DFT results

According to PBE+SOC, Al₄SbAs₂P (P4̄2m, #111) has a reciprocal of the direction-averaged inverse hole effective mass of 0.219 m_0.

At the PBE+D3(BJ) level, In₂GaSe₃ (P1, #1) shows a reciprocal of the direction-averaged inverse hole effective mass of 0.138 m_0, a Hill shear modulus of 16.06 GPa, an aggregate Young's modulus Y (VRH) of 40.46 GPa and a ν (Hill average) of 0.259.

At the PBEsol level, spinel MgIn₂O₄ (Fd3̄m, #227) shows a reciprocal of the direction-averaged inverse hole effective mass of 1.433 m_0.

According to PBE, GaAl5PSb3As2 (Pm) has a reciprocal of the direction-averaged inverse hole effective mass of 0.160 m_0 and a GaAl₅PAs₅–GaAl₅PSb₅ mixing energy (Pm endmembers as reference) of 26.80 meV per atom.

According to LDA, a nanosheet of 4H-SnS₂ (P6₃mc, #186) (4 layers) has a reciprocal of the direction-averaged inverse hole effective mass of 1.690 m_0.

According to LDA, Sn₄SiGe₃O₁₆ (Pmm2, #25) has a reciprocal of the direction-averaged inverse hole effective mass of 1.441 m_0.

According to LDA, a nanosheet of SnSSe (Cm, #8) (1 layer) has a reciprocal of the direction-averaged inverse hole effective mass of 0.438 m_0.

At the PBEsol level, BaCa₃Zr₄O₁₂ (P4̄2m, #111) shows a reciprocal of the direction-averaged inverse hole effective mass of 0.998 m_0.